Computed values

Crystal; Symmetry; System; Theory; Net magnetic moment [μB/atom]
Cs2KMoCl6; Fm-3m, #225; -; PBEsol; 0.30
MnPdP; P4/nmm; (100) surface, 3.6 Å film; r2SCAN; 1.33
CaLa2RhS2O4; P-1, #2; -; HISS; 0.10
Hf3Mn2Pd; P4/mmm; (110) surface, 6.7 Å film; PBEsol; 0.39